DFT results

an independent-particle absorption spectrum (r2SCAN, shifted to HSE06's gap) predicts that Ti₂Ir₂ZnSn₂ (space group #122) (remark: by direct transitions alone, 0.13 eV above the indirect gap) has an absorption onset (α = 1 μm⁻¹) of 1.36 eV.
an independent-particle absorption spectrum (r2SCAN, shifted to G0W0's gap) gives Sr₂TiGeO₆ (space group #225) an absorption onset (α = 1 μm⁻¹) of 4.96 eV, a Δn(230 nm) of 0.000, a real part of the complex refractive index at 230 nm of 2.87 and a computed offset of the absorption edge above E_g of 0.12 eV.
r2SCAN+rVV10 with independent particles and HSE06's gap, where absorption reaches 1 per μm gives rubidium peroxide (space group #71) (remark: by direct transitions alone, 0.48 eV above the indirect gap) an absorption onset (α = 1 μm⁻¹) of 3.95 eV.
PBE with independent particles and HSE06's gap, where absorption reaches 1 per μm gives Sr₂NbN₃ (space group #36) (gap: HSE06, wavelength: 589, thickness: 500) (remark: by direct transitions alone, 0.30 eV above the indirect gap) an absorption onset (α = 1 μm⁻¹) of 3.65 eV.
an independent-particle absorption spectrum (r2SCAN+rVV10, shifted to HSE06's gap) predicts that Pd₂TeI₂ (space group #141) (remark: by direct transitions alone, 0.24 eV above the indirect gap) has an absorption onset (α = 1 μm⁻¹) of 1.35 eV.
r2SCAN with independent particles and HSE06's gap, where absorption reaches 1 per μm predicts that majindeite (Mg₂Mo₃O₈) has an absorption onset (α = 1 μm⁻¹) of 2.98 eV.
r2SCAN+rVV10 with independent particles and HSE06's gap, where absorption reaches 1 per μm gives cadmium tetraphosphide (space group #14) (remark: by direct transitions alone, 0.27 eV above the indirect gap) an absorption onset (α = 1 μm⁻¹) of 1.22 eV.
r2SCAN+rVV10 with independent particles and HSE06's gap, where absorption reaches 1 per μm predicts that tellurium monoiodide (space group #12) (remark: by direct transitions alone, 0.33 eV above the indirect gap) has an absorption onset (α = 1 μm⁻¹) of 1.19 eV.
r2SCAN+rVV10 with independent particles and G0W0's gap, where absorption reaches 1 per μm predicts that BaThTe₄ (space group #4) (gap: G0W0, wavelength: 1064, thickness: 500) (remark: by direct transitions alone, 0.54 eV above the indirect gap) has an absorption onset (α = 1 μm⁻¹) of 0.93 eV.
r2SCAN+rVV10 with independent particles and HSE06's gap, where absorption reaches 1 per μm predicts that Zn₂SbBF₄ (space group #19) has an absorption onset (α = 1 μm⁻¹) of 3.61 eV.
r2SCAN with independent particles and HSE06's gap, where absorption reaches 1 per μm predicts that Ge2ICl3 (space group Cm) (gap: HSE06, wavelength: 589, thickness: 500) has an absorption onset (α = 1 μm⁻¹) of 1.64 eV.
r2SCAN+rVV10 with independent particles and HSE06's gap, where absorption reaches 1 per μm gives KBr₂Cl (space group #123) (gap: HSE06, wavelength: 589, thickness: 500) (remark: by direct transitions alone, 0.77 eV above the indirect gap) an absorption onset (α = 1 μm⁻¹) of 3.53 eV.